Simulation summary

With BLYP, we obtain for cobalt zirconium silicide (Co2ZrSi2) in #139 an electronic density of states near the Fermi level (within about 0.4 eV) of 0.566 states/eV per atom.
Calculations on Pd replacing Nb (PdNb) in NbIr intermetallic in #123 (site fraction 1/16) with DFT-PBEsol yield an electronic density of states near the Fermi level (within about 0.4 eV) of 0.812 states/eV per atom.
Calculations on Co substituting for Pd in PtPd3Ga4 in R3 (1 in 12) with DFT (r2SCAN) yield an electronic density of states near the Fermi level (within about 0.4 eV) of 0.330 states/eV per atom.
With r2SCAN+SOC, we obtain for a neutral As-site vacancy (VAs) (site 1 of 3) in Ga8As3Sb5 in #1 (supercell of 32 atoms) an electronic density of states near the Fermi level (within about 0.4 eV) of 0.107 states/eV per atom.
With hybrid DFT (HSE06), we obtain for Au replacing Zn (AuZn) in Cu7Zn intermetallic in #225 (site fraction 1/4) an electronic density of states near the Fermi level (within about 0.4 eV) of 0.218 states/eV per atom.
With DFT-PBEsol, we obtain for Mg15Y intermetallic in #187 an electronic density of states near the Fermi level (within about 0.4 eV) of 0.495 states/eV per atom.
Calculations on Ti5Sn3 in P63/mcm with optB88-vdW yield an electronic density of states near the Fermi level (within about 0.4 eV) of 0.920 states/eV per atom.
Calculations on Ti5VGa6 intermetallic in #71 with hybrid DFT (HSE06) yield an electronic density of states near the Fermi level (within about 0.4 eV) of 0.423 states/eV per atom.
With r2SCAN+SOC, we obtain for HfNbRh6 intermetallic in #187 an electronic density of states near the Fermi level (within about 0.4 eV) of 0.792 states/eV per atom.
With DFT-PBEsol, we obtain for La replacing Ba (LaBa) (11-fold site) in barium indium telluride (Ba2InTe4) in #11 (site fraction 1/8) (remark: doubtful) an electronic density of states near the Fermi level (within about 0.4 eV) of 0.131 states/eV per atom.
With DFT (LDA), we obtain for LaCo4B4 in P42/n an electronic density of states near the Fermi level (within about 0.4 eV) of 0.562 states/eV per atom.
With hybrid DFT (HSE06), we obtain for Se replacing P (SeP) in MoPAs in #12 (site fraction 1/12) an electronic density of states near the Fermi level (within about 0.4 eV) of 0.190 states/eV per atom.
With WC, we obtain for Pd replacing Rh (PdRh) in NbRh3 intermetallic in #221 (Pd doping level: 16.7%) an electronic density of states near the Fermi level (within about 0.4 eV) of 0.646 states/eV per atom.
With WC, we obtain for Ir replacing Co (IrCo) (next to 4 Al and 4 Co) in Co3Al intermetallic in #225 (site fraction 1/24) an electronic density of states near the Fermi level (within about 0.4 eV) of 1.184 states/eV per atom, a spin polarization P close to the Fermi level of -64.32 %, a total magnetic moment per cell of 31.39 Bohr magnetons and a largest local magnetic moment (spin contribution) of 1.740 Bohr magnetons.
With DFT (LDA), we obtain for a neutral Tl-site vacancy (VTl) (6-fold site) in thallium telluride (Tl5Te3) in #140 (supercell of 32 atoms) an electronic density of states near the Fermi level (within about 0.4 eV) of 0.476 states/eV per atom.
With DFT-PBEsol, we obtain for a neutral Mo-on-Sb antisite in HfMoSb in I4/mmm (30-atom cell) an electronic density of states near the Fermi level (within about 0.4 eV) of 0.522 states/eV per atom.